Computed values

Q: What does PBEsol give for Co (space group P6$_{3}$/mmc) (uniaxial deformation normal to the (11$\bar{2}$0) planes, Poisson effect suppressed) (remark: past the first instability in PBEsol)?
A: The length of the most stretched Co–Co bond at 60% tensile strain is 3.932 Å.